DFT results

Q: What does LDA give for KLi2SeCl (I4mm)?
A: The mh* (harmonic average over directions) is 1.249 m0.

Q: What does HISS give for Cu3BiS4 (I-42m) (on the lattice of Cu3SbS4)?
A: The electronic density of states near the Fermi level (within about 0.2 eV) is 0.215 states/eV per atom.